Calculated properties

formula; space group; functional; result
La2AuIn; Fm-3m; r2SCAN meta-GGA; "nearest neighbours (La–Au) 3.36 Å; nearest neighbours (La–In) 3.36 Å"
Pb2(CN2)Br2; C2/m; r2SCAN+rVV10; "nearest neighbours (C–N) 1.23 Å; nearest neighbours (Pb–N) 2.54 Å; nearest neighbours (Pb–Br) 3.04 Å"
SrPd4Ga8; I4/mmm; r2SCAN meta-GGA; "nearest neighbours (Ga–Ga) 2.61 Å; nearest neighbours (Pd–Ga) 2.62 Å; nearest neighbours (Sr–Ga) 3.13 Å"
Fe3Al2Si; P-3m1; r2SCAN meta-GGA; "nearest neighbours (Fe–Si) 2.41 Å; nearest neighbours (Fe–Al) 2.42 Å"
Mn3Se4; P-1; r2SCAN meta-GGA; nearest neighbours (Mn–Se) 2.48 Å
Au6ZnIn; Fmmm; r2SCAN meta-GGA; "nearest neighbours (Au–Zn) 2.76 Å; nearest neighbours (Au–Au) 2.81 Å; nearest neighbours (Au–In) 2.87 Å"
Sc4Ir7Si6; Im-3m; r2SCAN meta-GGA; "nearest neighbours (Ir–Si) 2.48 Å; nearest neighbours (Sc–Ir) 2.84 Å"
Ca2MnAl2Si3O13; P21/m; r2SCAN+U; "nearest neighbours (Si–O) 1.57 Å; nearest neighbours (Al–O) 1.70 Å; nearest neighbours (Mn–O) 1.87 Å; nearest neighbours (Ca–O) 2.25 Å"
Pr2SiO4Te; P21/c; r2SCAN meta-GGA; "nearest neighbours (Si–O) 1.61 Å; nearest neighbours (Pr–O) 2.41 Å; nearest neighbours (Pr–Te) 3.21 Å"
YRu4P3; P4/mmm; r2SCAN meta-GGA; "nearest neighbours (Ru–P) 2.29 Å; nearest neighbours (Y–Ru) 3.09 Å"
RbNbBr3Cl3; R3m; r2SCAN+rVV10; "nearest neighbours (Nb–Cl) 2.37 Å; nearest neighbours (Nb–Br) 2.52 Å; nearest neighbours (Rb–Cl) 3.56 Å"
C12H12Cl2N2Zn; P21/m; r2SCAN+rVV10; "nearest neighbours (H–C) 1.08 Å; nearest neighbours (N–C) 1.34 Å; nearest neighbours (N–Zn) 2.04 Å; nearest neighbours (Zn–Cl) 2.20 Å"
Ba2La2Sb2O; I4/mmm; r2SCAN+rVV10; "nearest neighbours (La–O) 2.46 Å; nearest neighbours (Ba–O) 3.27 Å; nearest neighbours (La–Sb) 3.44 Å"
C8H7Br2NO; P21/c; r2SCAN+rVV10; "nearest neighbours (H–N) 1.01 Å; nearest neighbours (C–H) 1.08 Å; nearest neighbours (C–O) 1.24 Å; nearest neighbours (C–N) 1.34 Å; nearest neighbours (C–C) 1.37 Å; nearest neighbours (C–Br) 1.89 Å"
SrAg2ZrCl8; P-1; r2SCAN+rVV10; "nearest neighbours (Zr–Cl) 2.45 Å; nearest neighbours (Ag–Cl) 2.51 Å; nearest neighbours (Sr–Cl) 2.83 Å"
W5Mo; Cmmm; r2SCAN meta-GGA; "nearest neighbours (W–Mo) 2.74 Å; nearest neighbours (W–W) 2.74 Å"